With PBEsol, we obtain for a (001) film of SrPd4Bi2 (about 11 Å thick (on the ordered crystal's own axes), with Sn for the outermost Bi) a DOS within ~0.2 eV of E<sub>F</sub> of 0.568 states/eV per atom. With r2SCAN+D3(BJ), we obtain for a (10-11) slab of Sn<sub>4</sub>AgRh<sub>2</sub> (R-3m, rhombohedral) (10.9 Å film) a work function of 4.42 eV.